According to r2SCAN, Al substituting for Ga in ZrCu2Ga (Fm-3m) (1 in 8) has a substitutional energy of -0.28 eV.